Computed values

We ran RPBE on Ir_3 on clean RuAl(110) (no reaction with the surface) (remark: the same calculation in r2SCAN+rVV10 missed its lab check) and found that its energy of the heaped or upright form less the flat-lying form is 1.26 eV.

When cluster of 4 Mg atoms on Cu(111) (no reaction with the surface) is calculated with RPBE (remark: the same calculation in r2SCAN+rVV10 missed its lab check), the energy of the heaped or upright form less the flat-lying form is 0.64 eV.

We ran RPBE on a 3-atom Cu cluster on W(110), with half a layer of O in threefold hollows (2×1) (unreacted with the surface) (remark: the same calculation in r2SCAN+rVV10 missed its lab check) and found that its energy of the heaped or upright form less the flat-lying form is 0.58 eV.

When cluster of 4 Au atoms on Mo(110) (no reaction with the surface) is calculated with GGA-PBEsol (remark: the same calculation in r2SCAN+rVV10 missed its lab check; a larger cell may hold a lower, longer shape), the energy of the heaped or upright form less the flat-lying form is 0.96 eV.

When a 5-atom Cu cluster on Ge(100)-(2×1), with one H on each dimer atom (unreacted with the surface) is calculated with GGA-PBEsol (remark: the same calculation in r2SCAN+rVV10 missed its lab check; rests on an intact structure that is metastable against reacting with the surface), the energy of the heaped or upright form less the flat-lying form is -0.01 eV.

When Cu_6 on TiN(111):F, with F in all sites of the next N layer (no reaction with the surface) is calculated with GGA-PBEsol (remark: the same calculation in r2SCAN+rVV10 missed its lab check; an idealized termination), the energy of the heaped or upright form less the flat-lying form is -0.19 eV.

We ran GGA-PBEsol on a 4-atom Ni cluster on bare cubic TaN(100), distorted (unreacted with the surface) (remark: the same calculation in r2SCAN+rVV10 missed its lab check; a much lower form may have been missed; the heaped form may be barely stable, or a saddle; a soft, vacancy-free slab, unlike the real crystal; the flat form isn't level) and found that its energy of the heaped or upright form less the flat-lying form is 1.27 eV.

When Ir_4 on clean TaC(100) (no reaction with the surface) is calculated with GGA-PBEsol (remark: the same calculation in r2SCAN+rVV10 missed its lab check), the energy of the heaped or upright form less the flat-lying form is 0.46 eV.